First-principles data

| Formula | Symmetry | System | Method | Remark | Result |
|---|---|---|---|---|---|
| interstitially incorporated N2 molecule in underdense amorphous InGaZnO4 (density 5.24 g cm⁻³) | - | EF = E_CBM, with respect to N2(g), site bordering a void, geometry at charge 0: N2 molecule, one N with d(N–Zn) = 2.26 Å, the other without metal bonds | HSE06 (relaxed in HSE06) | a learned potential made the glass; not checked against measurements; without dispersion; one site in one model | charged-state formation energy (q = 0) 0.21 eV |
| alpha-quartz SiO2 | No. 154 | V_Si, total spin moment of 0 μB in the -2 charge state and 1 μB in the -3 charge state | HISS | a lower electronic state was found; an unsure charge correction; one vibration describes it poorly; from an extrapolated curve; such values missed their lab check | Huang–Rhys factor for lattice relaxation after the charge-state change -2 → -3, evaluated in charge state -3 240 |